Computed values

LiSrAlF6 (P312) was studied in PBEsol, where its lowest optical phonon at the zone centre (negative if imaginary) equals 94.32 cm⁻¹.

Within r2SCAN+rVV10, HfSiTe (P4/nmm) is found to have a density of states within about 0.2 eV of the Fermi level of 0.215 states/eV per atom.

Within PBE, AsIn3P2 (P3m1) is found to have a formation energy of -0.23 eV/atom.

CGeSiSn (Cm) (biaxial ε∥ = +1.5%, (001) plane) was studied in r2SCAN, where its volume equals 18.7 Å³/atom.

Within SevenNet-0 (machine-learned potential), Cr2CuS4 (P2/m) is found to have a formation energy of -0.55 eV/atom.

NiSbTe4 (P2/m) was studied in PBE+D3(BJ), where its bulk modulus equals 58 GPa.

Within r2SCAN, BiN4O4Ta3 (Cm) is found to have a density of 8.492 g/cm³, a mean distance to the nearest neighbour of 1.966 Å, a lattice constant a of 13.23 Å, a lattice constant b of 3.918 Å, a lattice constant c of 6.878 Å and a β of the conventional cell of 107.0 °.

Ag4Mg3Sc (Im-3m) was studied in PBE, where its density of states at the Fermi level equals 0.624 states/eV per atom.